Relaxed structures from a DFT study of these cases:
- Mo(CO)6 adsorbed on a full inhibitor layer of trimethoxy(phenyl)silane (bound by SiPh(OMe)3 → SiC9H13O3* + ½ H2; 1.3 per nm²) on bare W(110)
- the reaction [C3H9O3Si]* + Mo(CO)6 → [C3H9O3Si]Mo(CO)5* + CO at a full inhibitor layer of trimethoxy(phenyl)silane (bound by SiPh(OMe)3 → SiC9H13O3* + ½ H2; 1.3 per nm²) on bare W(110)
- the reaction Mo(CO)6 → Mo(CO)5* + CO* at a full inhibitor layer of trimethoxy(phenyl)silane (bound by SiPh(OMe)3 → SiC9H13O3* + ½ H2; 1.3 per nm²) on bare W(110)
- Mo(CO)6 adsorbed on a full inhibitor layer of trimethoxy(phenyl)silane (bound by SiPh(OMe)3 → SiC9H13O3* + ½ H2; 1.3 per nm²), less one molecule per cell, on bare W(110)
- the reaction Mo(CO)6 → Mo(CO)5* + CO* at a full inhibitor layer of trimethoxy(phenyl)silane (bound by SiPh(OMe)3 → SiC9H13O3* + ½ H2; 1.3 per nm²), less one molecule per cell, on bare W(110)

They can include metastable forms and reference structures, such as a clean host or a free molecule. Learned potentials proposed many of the starting structures, and made any amorphous part.

A slab (C24H26MoO12Si2W84), relaxed in r2SCAN+rVV10 with the first 42 atoms held:
149
Lattice="12.9382 0 0 -5.9863 11.47 0 0 0 30" pbc="T T F"
W 3.862 0.273 6
W 11.586 0.819 6
W 6.373 1.365 6
W 1.159 1.912 6
W 8.883 2.458 6
W 3.669 3.004 6
W -1.545 3.55 6
W 6.179 4.096 6
W 0.965 4.643 6
W 8.69 5.189 6
W 3.476 5.735 6
W -1.738 6.281 6
W 5.986 6.827 6
W 0.772 7.374 6
W 8.497 7.92 6
W 3.283 8.466 6
W -1.931 9.012 6
W 5.793 9.558 6
W 0.579 10.104 6
W -4.635 10.651 6
W 3.09 11.197 6
W 0 0 8.235
W 7.724 0.546 8.235
W 2.51 1.092 8.235
W 10.235 1.639 8.235
W 5.021 2.185 8.235
W -0.193 2.731 8.235
W 7.531 3.277 8.235
W 2.317 3.823 8.235
W 10.042 4.37 8.235
W 4.828 4.916 8.235
W -0.386 5.462 8.235
W 7.338 6.008 8.235
W 2.124 6.554 8.235
W -3.09 7.101 8.235
W 4.635 7.647 8.235
W -0.579 8.193 8.235
W 7.145 8.739 8.235
W 1.931 9.285 8.235
W -3.283 9.832 8.235
W 4.441 10.378 8.235
W -0.772 10.924 8.235
W 3.877 0.268 10.439
W -1.56 3.525 10.438
W -1.728 6.247 10.447
W 11.594 0.822 10.475
W 6.37 1.385 10.487
W 1.156 1.899 10.458
W 8.884 2.478 10.491
W 3.672 3.005 10.478
W 6.182 4.122 10.496
W 0.964 4.64 10.474
W 8.68 5.206 10.519
W 3.466 5.718 10.502
W 5.969 6.831 10.47
W 0.778 7.38 10.465
W 8.479 7.924 10.479
W 3.274 8.455 10.473
W -1.932 9.007 10.479
W 5.79 9.57 10.455
W 0.585 10.106 10.456
W -4.621 10.66 10.483
W 3.094 11.212 10.463
W 7.714 0.528 12.587
W 5.013 2.223 12.586
W -0.36 5.451 12.559
W 4.628 7.656 12.575
W -0.517 8.214 12.601
W 1.942 9.314 12.621
W -3.312 9.862 12.642
W 4.451 10.35 12.606
W 2.5 1.1 12.669
W 10.207 1.582 12.71
W -0.208 2.725 12.662
W 2.317 3.833 12.75
W 10.028 4.329 12.713
W 2.122 6.583 12.734
W -2.931 7.056 12.684
W 7.213 8.726 12.7
W -0.799 10.923 12.669
W 6.915 11.409 12.707
W 7.48 3.248 12.756
W 4.823 4.962 12.774
W 7.26 6.009 12.764
C -3.995 8.394 14.184
C 0.689 1.101 14.348
C 9.477 5.715 14.385
C 7.75 7.512 14.562
C 2.101 1.054 14.785
C -0.05 2.308 14.775
C 2.821 2.309 14.807
C 0.658 3.553 14.809
C 8.076 6.08 14.752
C -2.714 8.015 14.779
O 9.908 1.548 14.853
Si 9.53 3.235 14.878
C 2.112 3.593 14.92
C -2.446 6.623 14.879
O -0.924 10.985 14.87
O 7.816 3.126 15.019
O 2.131 6.481 14.976
H -1.97 8.734 15.118
H 3.85 2.304 15.179
H 0.121 4.429 15.185
O 4.507 5.061 15.152
H -1.468 6.285 15.226
H 2.484 0.194 15.323
H 7.026 7.901 15.286
H -0.955 2.217 15.353
H 7.457 1.12 15.471
Si 2.897 5.091 15.515
H 0.933 8.053 15.519
H 7.656 5.603 15.624
H 2.679 8.391 15.552
H 11.204 0.182 15.692
H 6.141 2.257 15.826
H 6.319 4.439 15.833
C 1.911 7.651 15.792
H 3.49 11.224 15.753
C 10.196 0.571 15.857
C 7.224 2.122 15.851
C -1.105 10.911 16.015
C 5.476 4.994 16.218
O 10.095 3.465 16.404
H 5.776 6.007 16.491
H 10.116 1.036 16.84
H 1.952 7.376 16.845
H 7.599 2.234 16.873
H 5.039 4.501 17.084
H 9.249 5.257 17.072
O 2.858 5.245 17.151
C 10.059 4.559 17.298
H -1.934 5.107 17.267
O -4.524 9.969 17.408
H 1.42 3.806 17.603
C -3.441 10.255 17.619
C 1.754 4.796 17.927
H 0.913 5.493 17.853
O -0.833 7.585 17.882
C -1.047 8.709 17.922
Mo -1.462 10.711 18.019
C 4.068 1.244 18.137
O 3.819 2.357 18.211
H 9.919 4.164 18.307
C 0.515 11.103 18.397
O 1.622 11.304 18.598
H 2.074 4.738 18.967
C -1.822 10.513 20.029
O -2.019 10.395 21.15

A slab (C24H26MoO12Si2W84), relaxed in r2SCAN+rVV10 with the first 42 atoms held:
149
Lattice="12.9382 0 0 -5.9863 11.47 0 0 0 30" pbc="T T F"
W 3.862 0.273 6
W 11.586 0.819 6
W 6.373 1.365 6
W 1.159 1.912 6
W 8.883 2.458 6
W 3.669 3.004 6
W -1.545 3.55 6
W 6.179 4.096 6
W 0.965 4.643 6
W 8.69 5.189 6
W 3.476 5.735 6
W -1.738 6.281 6
W 5.986 6.827 6
W 0.772 7.374 6
W 8.497 7.92 6
W 3.283 8.466 6
W -1.931 9.012 6
W 5.793 9.558 6
W 0.579 10.104 6
W -4.635 10.651 6
W 3.09 11.197 6
W 0 0 8.235
W 7.724 0.546 8.235
W 2.51 1.092 8.235
W 10.235 1.639 8.235
W 5.021 2.185 8.235
W -0.193 2.731 8.235
W 7.531 3.277 8.235
W 2.317 3.823 8.235
W 10.042 4.37 8.235
W 4.828 4.916 8.235
W -0.386 5.462 8.235
W 7.338 6.008 8.235
W 2.124 6.554 8.235
W -3.09 7.101 8.235
W 4.635 7.647 8.235
W -0.579 8.193 8.235
W 7.145 8.739 8.235
W 1.931 9.285 8.235
W -3.283 9.832 8.235
W 4.441 10.378 8.235
W -0.772 10.924 8.235
W 3.877 0.268 10.44
W -1.559 3.525 10.438
W -1.729 6.247 10.447
W 11.594 0.823 10.476
W 6.37 1.384 10.486
W 1.156 1.9 10.458
W 8.884 2.477 10.491
W 3.673 3.005 10.477
W 6.182 4.122 10.496
W 0.963 4.641 10.475
W 8.681 5.207 10.518
W 3.466 5.718 10.501
W 5.969 6.831 10.47
W 0.778 7.38 10.465
W 8.479 7.925 10.479
W 3.274 8.456 10.473
W -1.933 9.006 10.479
W 5.79 9.571 10.455
W 0.584 10.106 10.456
W -4.622 10.66 10.484
W 3.094 11.212 10.464
W 7.714 0.526 12.587
W 5.012 2.222 12.586
W -0.362 5.453 12.561
W 4.627 7.657 12.574
W -0.517 8.214 12.6
W 1.943 9.315 12.621
W -3.314 9.86 12.644
W 4.452 10.352 12.607
W 2.5 1.101 12.67
W 10.21 1.582 12.71
W -0.204 2.728 12.663
W 2.32 3.836 12.749
W 10.022 4.329 12.713
W 2.12 6.583 12.732
W -2.934 7.057 12.689
W 7.208 8.727 12.698
W -0.8 10.921 12.67
W 6.915 11.412 12.711
W 7.48 3.245 12.752
W 4.823 4.962 12.774
W 7.258 6.009 12.762
C -4.001 8.393 14.187
C 0.692 1.109 14.349
C 9.448 5.712 14.379
C 7.736 7.517 14.56
C 2.105 1.061 14.785
C -0.043 2.317 14.778
C 2.826 2.317 14.801
C 0.664 3.561 14.815
C 8.05 6.083 14.756
C -2.726 8.003 14.787
O 9.939 1.567 14.864
Si 9.519 3.24 14.876
C 2.117 3.602 14.92
C -2.469 6.609 14.886
O -0.933 10.968 14.873
O 7.808 3.102 15.026
O 2.14 6.491 14.967
O 4.517 5.08 15.144
H -1.978 8.716 15.13
H 3.856 2.311 15.17
H 0.126 4.434 15.193
H -1.502 6.255 15.244
H 2.485 0.205 15.332
H -0.954 2.23 15.345
H 7.009 7.911 15.278
H 7.479 1.075 15.405
Si 2.905 5.104 15.508
H 2.545 8.447 15.494
H 7.635 5.619 15.637
H 0.834 7.955 15.57
H 11.22 0.189 15.701
C 7.244 2.06 15.828
H 6.159 2.181 15.828
H 6.321 4.383 15.769
C 1.859 7.646 15.785
H 3.501 11.257 15.787
C 10.22 0.595 15.874
C -1.12 10.877 16.016
C 5.468 4.876 16.211
O 10.069 3.536 16.403
H 5.75 5.845 16.626
H 7.635 2.13 16.848
H 1.988 7.389 16.836
H 10.158 1.071 16.853
H 5.022 4.269 16.997
H 9.81 5.5 17.047
O 2.875 5.264 17.143
C 9.591 4.473 17.349
O -4.553 9.941 17.38
H 8.508 4.378 17.491
H 1.448 3.819 17.613
C -3.468 10.213 17.598
C 1.781 4.811 17.931
H 0.935 5.504 17.863
O -0.898 7.524 17.895
C -1.093 8.651 17.926
Mo -1.49 10.661 18.016
C 4.035 1.189 18.147
O 3.785 2.302 18.231
H 10.085 4.268 18.3
C 0.485 11.051 18.396
O 1.592 11.265 18.591
H 2.111 4.758 18.968
C -1.866 10.466 20.023
O -2.069 10.358 21.144

A slab (C24H26MoO12Si2W84), relaxed in r2SCAN+rVV10 with the first 42 atoms held:
149
Lattice="12.9382 0 0 -5.9863 11.47 0 0 0 30" pbc="T T F"
W 3.862 0.273 6
W 11.586 0.819 6
W 6.373 1.365 6
W 1.159 1.912 6
W 8.883 2.458 6
W 3.669 3.004 6
W -1.545 3.55 6
W 6.179 4.096 6
W 0.965 4.643 6
W 8.69 5.189 6
W 3.476 5.735 6
W -1.738 6.281 6
W 5.986 6.827 6
W 0.772 7.374 6
W 8.497 7.92 6
W 3.283 8.466 6
W -1.931 9.012 6
W 5.793 9.558 6
W 0.579 10.104 6
W -4.635 10.651 6
W 3.09 11.197 6
W 0 0 8.235
W 7.724 0.546 8.235
W 2.51 1.092 8.235
W 10.235 1.639 8.235
W 5.021 2.185 8.235
W -0.193 2.731 8.235
W 7.531 3.277 8.235
W 2.317 3.823 8.235
W 10.042 4.37 8.235
W 4.828 4.916 8.235
W -0.386 5.462 8.235
W 7.338 6.008 8.235
W 2.124 6.554 8.235
W -3.09 7.101 8.235
W 4.635 7.647 8.235
W -0.579 8.193 8.235
W 7.145 8.739 8.235
W 1.931 9.285 8.235
W -3.283 9.832 8.235
W 4.441 10.378 8.235
W -0.772 10.924 8.235
W 3.862 0.275 10.41
W -1.551 3.535 10.444
W -1.96 9.016 10.443
W 0.605 10.103 10.447
W 11.586 0.83 10.475
W 6.372 1.388 10.49
W 1.146 1.905 10.452
W 8.878 2.466 10.51
W 3.681 3.001 10.474
W 6.185 4.115 10.488
W 0.964 4.643 10.496
W 8.682 5.206 10.516
W 3.479 5.705 10.473
W -1.721 6.265 10.454
W 5.967 6.837 10.464
W 0.792 7.379 10.487
W 8.472 7.925 10.482
W 3.279 8.446 10.473
W 5.783 9.567 10.462
W -4.639 10.653 10.476
W 3.09 11.193 10.484
W 2.501 1.066 12.599
W 5.02 2.239 12.621
W 4.605 7.647 12.57
W -0.587 8.244 12.618
W 4.471 10.361 12.61
W -0.833 10.941 12.604
W 7.728 0.55 12.695
W 10.239 1.614 12.722
W -0.136 2.754 12.684
W 10.071 4.358 12.685
W 4.803 4.939 12.743
W -0.362 5.428 12.657
W 7.232 6.007 12.715
W 2.167 6.559 12.671
W -2.944 7.057 12.719
W 7.218 8.734 12.713
W -3.326 9.846 12.654
W 6.888 11.412 12.695
W 7.47 3.279 12.786
W 2.381 3.772 12.768
W 1.937 9.306 12.827
C 0.792 7.653 14.044
C -4.05 8.357 14.198
C 0.669 1.078 14.32
O 0.815 6.242 14.252
C 9.403 5.678 14.407
C 1.893 10.675 14.472
C 7.685 7.481 14.555
C -1.212 11.004 14.555
C 2.084 0.882 14.7
C 2.921 2.067 14.677
C 7.986 6.039 14.719
O 7.79 0.433 14.769
C 0.069 2.316 14.819
C -2.799 7.977 14.847
O 10.082 1.689 14.865
O 7.877 3.204 14.911
Si 9.575 3.336 14.895
C 2.333 3.41 14.929
C -2.541 6.589 14.934
H 3.947 1.957 15.047
C 0.884 3.466 14.969
O 4.471 5.27 15.225
H 5.026 7.257 15.179
H -2.069 8.691 15.215
H 2.359 0.017 15.289
H -0.9 2.328 15.283
H -1.575 6.244 15.294
H 6.983 7.884 15.287
H 0.446 4.355 15.408
H 7.489 5.518 15.53
H 4.509 11.254 15.492
Mo 1.668 8.926 15.621
O -1.444 11.051 15.698
H 6.392 2.086 15.805
C 10.303 0.758 15.939
C 4.948 6.441 15.904
C 6.988 2.972 16.018
H 6.339 3.835 16.128
Si 3.331 4.402 16.078
O 10.09 3.592 16.427
H 5.92 6.249 16.356
H 11.171 1.069 16.52
H 9.42 0.714 16.574
C 3.321 9.058 16.65
H 4.243 6.743 16.671
C 0.629 7.712 16.845
H 7.577 2.807 16.921
C 1.075 10.285 16.9
O 2.373 5.367 16.965
O 4.228 3.458 17.065
H 9.087 5.305 17.088
O 4.323 9.162 17.232
C 9.911 4.644 17.36
H -2.115 5.238 17.436
H 2.647 2.158 17.526
O -0.103 7.13 17.521
O 0.755 11.114 17.638
H 4.288 1.51 17.718
C 3.668 2.398 17.842
H 9.7 4.197 18.333
C 2.572 5.703 18.336
H 2.69 6.785 18.426
H 3.457 5.209 18.744
H 3.653 2.686 18.896
H 1.692 5.399 18.904

A slab (C24H26MoO12Si2W84), relaxed in r2SCAN+rVV10 with the first 42 atoms held:
149
Lattice="12.9382 0 0 -5.9863 11.47 0 0 0 30" pbc="T T F"
W 3.862 0.273 6
W 11.586 0.819 6
W 6.373 1.365 6
W 1.159 1.912 6
W 8.883 2.458 6
W 3.669 3.004 6
W -1.545 3.55 6
W 6.179 4.096 6
W 0.965 4.643 6
W 8.69 5.189 6
W 3.476 5.735 6
W -1.738 6.281 6
W 5.986 6.827 6
W 0.772 7.374 6
W 8.497 7.92 6
W 3.283 8.466 6
W -1.931 9.012 6
W 5.793 9.558 6
W 0.579 10.104 6
W -4.635 10.651 6
W 3.09 11.197 6
W 0 0 8.235
W 7.724 0.546 8.235
W 2.51 1.092 8.235
W 10.235 1.639 8.235
W 5.021 2.185 8.235
W -0.193 2.731 8.235
W 7.531 3.277 8.235
W 2.317 3.823 8.235
W 10.042 4.37 8.235
W 4.828 4.916 8.235
W -0.386 5.462 8.235
W 7.338 6.008 8.235
W 2.124 6.554 8.235
W -3.09 7.101 8.235
W 4.635 7.647 8.235
W -0.579 8.193 8.235
W 7.145 8.739 8.235
W 1.931 9.285 8.235
W -3.283 9.832 8.235
W 4.441 10.378 8.235
W -0.772 10.924 8.235
W -1.563 3.533 10.434
W -1.735 6.247 10.45
W 5.805 9.57 10.432
W 3.883 0.277 10.465
W 11.589 0.823 10.481
W 6.373 1.39 10.499
W 1.154 1.902 10.454
W 8.875 2.452 10.54
W 3.672 3.006 10.459
W 6.179 4.107 10.506
W 0.955 4.647 10.471
W 8.676 5.192 10.516
W 3.461 5.71 10.481
W 5.968 6.834 10.473
W 0.769 7.387 10.465
W 8.481 7.923 10.472
W 3.277 8.45 10.477
W -1.932 9.011 10.472
W 0.584 10.117 10.462
W -4.62 10.659 10.471
W 3.115 11.19 10.454
W 4.619 7.622 12.536
W 2.455 1.124 12.638
W -0.199 2.744 12.619
W -0.381 5.452 12.562
W -0.538 8.253 12.613
W -3.318 9.864 12.643
W 4.5 10.403 12.638
W 7.761 0.452 12.723
W 10.223 1.638 12.721
W 5.03 2.225 12.661
W 2.334 3.839 12.73
W 10.007 4.309 12.743
W 4.807 4.926 12.712
W 7.257 5.998 12.747
W 2.075 6.528 12.731
W -2.964 7.054 12.66
W 7.204 8.746 12.668
W 1.905 9.212 12.652
W -0.835 10.897 12.679
W 6.903 11.416 12.713
W 7.449 3.252 12.845
C 6.369 1.037 14.136
C -4.023 8.404 14.148
C 2.914 10.705 14.104
O 3.402 9.406 14.201
O 5.024 0.816 14.286
C 0.671 1.123 14.347
C 9.351 5.733 14.319
C 7.699 7.556 14.524
C -0.059 2.335 14.743
C 2.074 1.099 14.799
C 0.613 3.59 14.782
C 7.973 6.13 14.759
C -2.771 7.998 14.785
C 2.757 2.352 14.891
C 2.073 3.631 14.906
C -2.556 6.606 14.865
O 7.795 3.399 15.01
O 1.986 6.463 14.973
Si 9.488 3.312 15.05
H -1.036 2.257 15.17
H 0.052 4.454 15.152
H 4.843 7.427 15.19
H 6.983 7.992 15.225
H -2.037 8.701 15.168
H 2.499 0.223 15.276
H 3.777 2.346 15.259
O 4.382 5.397 15.319
H -1.646 6.194 15.291
H 1.501 8.394 15.5
O 9.632 1.667 15.584
Si 2.783 5.131 15.607
H 0.163 7.231 15.596
Mo 7.739 0.128 15.709
H 6.129 4.36 15.706
H 7.578 5.692 15.665
C 1.225 7.385 15.788
C 4.847 6.621 15.934
C 6.784 3.557 16.019
H 6.214 2.633 16.088
C 0.253 10.46 16.102
H 11.134 0.368 16.164
O 10.131 4.092 16.349
H 5.857 6.462 16.298
O -0.639 9.788 16.447
C 10.575 1.207 16.582
H 4.209 6.911 16.77
H 1.463 7.222 16.838
C 2.715 10.282 16.803
H 11.262 2.001 16.87
H 7.25 3.77 16.98
O 2.623 5.206 17.23
O -4.453 9.937 17.229
O 3.229 9.426 17.396
H 10.023 0.882 17.461
C 7.32 0.988 17.451
C -4.565 8.843 17.469
H 1.393 3.56 17.589
C 9.815 3.979 17.73
H 0.658 5.149 17.912
H 9.228 3.087 17.958
C 1.585 4.569 17.966
H 9.251 4.864 18.04
H 10.743 3.94 18.304
O 7.148 1.431 18.51
H 1.901 4.508 19.006

A slab (C23H26MoO11Si2W84), relaxed in r2SCAN+rVV10 with the first 42 atoms held:
147
Lattice="12.9382 0 0 -5.9863 11.47 0 0 0 30" pbc="T T F"
W 3.862 0.273 6
W 11.586 0.819 6
W 6.373 1.365 6
W 1.159 1.912 6
W 8.883 2.458 6
W 3.669 3.004 6
W -1.545 3.55 6
W 6.179 4.096 6
W 0.965 4.643 6
W 8.69 5.189 6
W 3.476 5.735 6
W -1.738 6.281 6
W 5.986 6.827 6
W 0.772 7.374 6
W 8.497 7.92 6
W 3.283 8.466 6
W -1.931 9.012 6
W 5.793 9.558 6
W 0.579 10.104 6
W -4.635 10.651 6
W 3.09 11.197 6
W 0 0 8.235
W 7.724 0.546 8.235
W 2.51 1.092 8.235
W 10.235 1.639 8.235
W 5.021 2.185 8.235
W -0.193 2.731 8.235
W 7.531 3.277 8.235
W 2.317 3.823 8.235
W 10.042 4.37 8.235
W 4.828 4.916 8.235
W -0.386 5.462 8.235
W 7.338 6.008 8.235
W 2.124 6.554 8.235
W -3.09 7.101 8.235
W 4.635 7.647 8.235
W -0.579 8.193 8.235
W 7.145 8.739 8.235
W 1.931 9.285 8.235
W -3.283 9.832 8.235
W 4.441 10.378 8.235
W -0.772 10.924 8.235
W -1.564 3.534 10.434
W 5.805 9.57 10.432
W 3.883 0.277 10.466
W 11.589 0.823 10.481
W 6.373 1.391 10.499
W 1.154 1.902 10.454
W 8.876 2.452 10.54
W 3.672 3.006 10.459
W 6.179 4.107 10.506
W 0.955 4.647 10.471
W 8.676 5.192 10.516
W 3.461 5.71 10.481
W -1.735 6.247 10.45
W 5.968 6.835 10.473
W 0.769 7.387 10.465
W 8.481 7.923 10.473
W 3.277 8.45 10.477
W -1.932 9.01 10.472
W 0.584 10.118 10.462
W -4.62 10.659 10.47
W 3.115 11.19 10.454
W 4.62 7.622 12.535
W 2.456 1.122 12.638
W -0.199 2.744 12.619
W -0.381 5.452 12.562
W -0.538 8.252 12.613
W -3.317 9.864 12.643
W 4.5 10.403 12.637
W 7.761 0.453 12.721
W 10.222 1.638 12.722
W 5.031 2.225 12.661
W 2.334 3.837 12.729
W 10.007 4.309 12.745
W 4.807 4.926 12.714
W 7.257 5.999 12.748
W 2.075 6.527 12.729
W -2.963 7.055 12.661
W 7.205 8.747 12.67
W 1.906 9.212 12.65
W -0.834 10.896 12.679
W 6.903 11.416 12.711
W 7.449 3.252 12.846
C 6.37 1.043 14.133
C 2.914 10.708 14.102
C -4.024 8.406 14.15
O 3.399 9.409 14.201
O 5.026 0.822 14.287
C 0.669 1.123 14.346
C 9.352 5.735 14.321
C 7.699 7.559 14.531
C -0.06 2.335 14.742
C 2.072 1.097 14.798
C 0.612 3.59 14.78
C 7.974 6.131 14.76
C -2.773 8.002 14.79
C 2.756 2.349 14.89
C 2.072 3.628 14.906
C -2.556 6.61 14.867
O 7.793 3.399 15.011
O 1.988 6.461 14.972
Si 9.486 3.317 15.051
H -1.039 2.259 15.165
H 0.053 4.454 15.151
H 4.845 7.425 15.171
H 6.991 7.997 15.238
H -2.04 8.705 15.173
H 2.496 0.221 15.276
H 3.775 2.343 15.259
O 4.384 5.395 15.305
H -1.645 6.199 15.293
H 1.499 8.392 15.496
O 9.635 1.67 15.579
Si 2.785 5.128 15.602
H 0.166 7.224 15.606
Mo 7.742 0.136 15.708
H 6.127 4.36 15.705
H 7.577 5.688 15.663
C 1.229 7.383 15.79
C 4.847 6.621 15.917
C 6.782 3.559 16.02
H 6.212 2.635 16.091
C 0.26 10.463 16.098
H 11.135 0.367 16.155
H 5.857 6.462 16.281
O 10.117 4.095 16.359
O -0.629 9.786 16.443
C 10.579 1.207 16.575
H 4.208 6.913 16.751
H 1.475 7.225 16.839
C 2.715 10.287 16.802
H 11.268 1.999 16.862
H 7.249 3.774 16.98
O 2.637 5.204 17.226
C 7.306 0.988 17.448
O 3.224 9.427 17.393
H 10.027 0.882 17.454
H 1.386 3.574 17.583
C 9.812 3.948 17.738
H 9.219 3.055 17.949
H 0.686 5.172 17.946
C 1.603 4.573 17.972
H 9.256 4.828 18.076
H 10.743 3.889 18.306
O 7.117 1.425 18.507
H 1.939 4.489 19.004

A slab (C15H13MoO9SiW84), relaxed in r2SCAN+rVV10 with the first 42 atoms held:
123
Lattice="12.9382 0 0 -5.9863 11.47 0 0 0 27.5" pbc="T T F"
W 3.862 0.273 6
W 11.586 0.819 6
W 6.373 1.365 6
W 1.159 1.912 6
W 8.883 2.458 6
W 3.669 3.004 6
W -1.545 3.55 6
W 6.179 4.096 6
W 0.965 4.643 6
W 8.69 5.189 6
W 3.476 5.735 6
W -1.738 6.281 6
W 5.986 6.827 6
W 0.772 7.374 6
W 8.497 7.92 6
W 3.283 8.466 6
W -1.931 9.012 6
W 5.793 9.558 6
W 0.579 10.104 6
W -4.635 10.651 6
W 3.09 11.197 6
W 0 0 8.235
W 7.724 0.546 8.235
W 2.51 1.092 8.235
W 10.235 1.639 8.235
W 5.021 2.185 8.235
W -0.193 2.731 8.235
W 7.531 3.277 8.235
W 2.317 3.823 8.235
W 10.042 4.37 8.235
W 4.828 4.916 8.235
W -0.386 5.462 8.235
W 7.338 6.008 8.235
W 2.124 6.554 8.235
W -3.09 7.101 8.235
W 4.635 7.647 8.235
W -0.579 8.193 8.235
W 7.145 8.739 8.235
W 1.931 9.285 8.235
W -3.283 9.832 8.235
W 4.441 10.378 8.235
W -0.772 10.924 8.235
W 0.992 4.631 10.444
W -1.698 6.281 10.445
W 8.475 7.944 10.441
W 5.766 9.579 10.439
W 3.867 0.25 10.456
W 11.584 0.835 10.474
W 6.374 1.374 10.482
W 1.158 1.896 10.453
W 8.89 2.48 10.479
W 3.693 2.999 10.476
W -1.546 3.562 10.463
W 6.194 4.113 10.48
W 8.698 5.197 10.484
W 3.47 5.715 10.489
W 5.973 6.818 10.489
W 0.773 7.364 10.476
W 3.262 8.45 10.483
W -1.93 9.015 10.525
W 0.584 10.081 10.482
W -4.645 10.655 10.475
W 3.085 11.212 10.47
W 7.764 0.574 12.636
W 2.523 1.088 12.628
W 10.243 1.645 12.638
W 5.045 2.231 12.605
W -0.145 2.689 12.646
W 7.569 3.342 12.638
W -0.348 5.46 12.586
W -3.145 7.072 12.576
W 4.576 7.68 12.569
W 7.099 8.78 12.632
W 1.914 9.306 12.612
W 4.428 10.409 12.621
W 2.342 3.843 12.72
W 10.068 4.333 12.702
W 7.296 6.011 12.713
W 2.104 6.551 12.73
W -0.723 10.988 12.676
W 6.912 11.388 12.73
W 4.836 4.949 12.761
W -0.581 8.182 12.837
W -3.292 9.812 12.762
C -1.584 6.609 14.015
C 8.519 7.834 14.022
C -1.633 9.876 14.25
C 0.743 1.082 14.341
O -1.574 5.249 14.297
O 7.271 7.47 14.386
C 2.16 1.01 14.762
C 2.921 2.229 14.789
C 0.038 2.297 14.799
O -0.967 10.878 14.752
C 0.791 3.507 14.887
C 2.243 3.525 14.91
O 4.695 5 14.991
O 2.315 6.412 14.972
H 3.953 2.171 15.15
H 0.274 4.393 15.246
Mo -2.585 8.179 15.181
H 2.557 0.134 15.259
H -0.923 2.227 15.297
H 6.672 4.659 15.428
Si 3.101 5.016 15.473
H 1.697 8.313 15.468
C 5.814 5.118 15.918
C 1.657 7.312 15.9
H 0.618 7.001 16.001
H 6.009 6.173 16.1
C -3.96 9.226 16.237
C -3.122 6.553 16.282
C -1.26 8.644 16.64
H 5.563 4.602 16.841
O -4.791 9.753 16.824
O 9.533 5.642 16.916
H 2.176 7.289 16.856
O 3.215 5.142 17.095
O -0.548 8.935 17.492
H 1.901 3.634 17.685
C 2.272 4.606 18.019
H 1.425 5.287 18.144
H 2.774 4.488 18.979

A slab (C15H13MoO9SiW84), relaxed in r2SCAN+rVV10 with the first 42 atoms held:
123
Lattice="12.9382 0 0 -5.9863 11.47 0 0 0 27.5" pbc="T T F"
W 3.862 0.273 6
W 11.586 0.819 6
W 6.373 1.365 6
W 1.159 1.912 6
W 8.883 2.458 6
W 3.669 3.004 6
W -1.545 3.55 6
W 6.179 4.096 6
W 0.965 4.643 6
W 8.69 5.189 6
W 3.476 5.735 6
W -1.738 6.281 6
W 5.986 6.827 6
W 0.772 7.374 6
W 8.497 7.92 6
W 3.283 8.466 6
W -1.931 9.012 6
W 5.793 9.558 6
W 0.579 10.104 6
W -4.635 10.651 6
W 3.09 11.197 6
W 0 0 8.235
W 7.724 0.546 8.235
W 2.51 1.092 8.235
W 10.235 1.639 8.235
W 5.021 2.185 8.235
W -0.193 2.731 8.235
W 7.531 3.277 8.235
W 2.317 3.823 8.235
W 10.042 4.37 8.235
W 4.828 4.916 8.235
W -0.386 5.462 8.235
W 7.338 6.008 8.235
W 2.124 6.554 8.235
W -3.09 7.101 8.235
W 4.635 7.647 8.235
W -0.579 8.193 8.235
W 7.145 8.739 8.235
W 1.931 9.285 8.235
W -3.283 9.832 8.235
W 4.441 10.378 8.235
W -0.772 10.924 8.235
W 3.855 0.264 10.417
W 0.985 4.641 10.45
W 8.464 7.958 10.427
W 11.578 0.837 10.473
W 6.364 1.349 10.497
W 1.156 1.907 10.454
W 8.89 2.47 10.483
W 3.692 2.999 10.476
W -1.555 3.578 10.48
W 6.19 4.095 10.467
W 8.7 5.214 10.483
W 3.48 5.711 10.496
W -1.725 6.289 10.471
W 5.981 6.827 10.484
W 0.8 7.368 10.475
W 3.284 8.445 10.467
W -1.922 9.015 10.459
W 5.775 9.568 10.468
W 0.583 10.084 10.497
W -4.658 10.664 10.473
W 3.077 11.185 10.488
W 2.545 1.097 12.647
W 10.231 1.642 12.635
W 5.048 2.161 12.617
W -0.155 2.712 12.645
W 7.571 3.294 12.623
W -0.326 5.476 12.628
W 7.355 6.002 12.615
W -3.193 7.144 12.621
W 4.64 7.676 12.592
W -3.277 9.87 12.628
W 4.424 10.398 12.624
W 7.748 0.612 12.657
W 2.342 3.837 12.72
W 10.066 4.373 12.731
W 4.871 4.913 12.736
W 2.158 6.55 12.723
W -0.576 8.126 12.688
W 7.121 8.729 12.738
W -0.775 10.904 12.724
W 6.882 11.449 12.703
W 1.92 9.286 12.754
C -1.75 6.584 13.945
C 0.16 9.752 14.116
C 0.656 1.141 14.335
C -4.126 9.074 14.328
O -1.573 5.289 14.366
O 1.338 9.635 14.718
C 2.062 1.027 14.769
C 2.86 2.207 14.849
C -0.013 2.372 14.806
C 2.231 3.527 14.908
C 0.778 3.559 14.889
O 7.685 8.895 14.853
O 4.778 4.909 14.958
Mo -1.953 8.637 15.011
O 2.534 6.412 15.087
H 2.4 0.114 15.236
H 3.877 2.115 15.239
H 0.297 4.465 15.245
H -0.981 2.335 15.292
H 4.186 7.67 15.394
Si 3.198 4.935 15.507
H 6.471 5.957 15.532
H 6.604 4.175 15.579
H 2.576 8.396 15.666
C 5.961 5.027 15.797
C 3.179 7.511 15.805
C -0.523 7.821 16.137
C -3.181 7.574 16.158
C -1.881 10.232 16.245
H 5.656 5.037 16.84
O 9.046 6.949 16.804
O 0.25 7.295 16.802
H 3.249 7.251 16.86
O -1.766 11.098 16.992
O 3.396 4.904 17.124
H 1.843 3.656 17.736
C 2.34 4.584 18.031
H 1.605 5.391 18.069
H 2.782 4.453 19.017
